RPBE-D3//r²SCAN+rVV10 run on ZnEt2 adsorbed on fluorinated rutile SnO2(110), with 4.7 terminal F and 4.7 bridging F per nm², molecular adsorption, coverage 0.78 nm⁻² (remark: not checked against measurements; the gap nearly closes, so it's sensitive to the cell and method; depends on the slab's thickness; at best metastable, as a reacted form is lower in r2SCAN+rVV10) finished: adsorption energy (negative if bound) = -1.66 eV
RPBE//rev-vdW-DF2 run on Al(CH₃)₃ on Al/Mo(110) at an Al precoverage of 14.3 atoms/nm², cell cross-section 1.12 nm^2 (remark: the same calculation in rev-vdW-DF2 missed its lab check on clean surfaces; an adsorbed state may be short-lived) finished: adsorption energy (negative if bound) = 0.15 eV, change in adsorption energy from the clean surface (positive if weaker) = 0.71 eV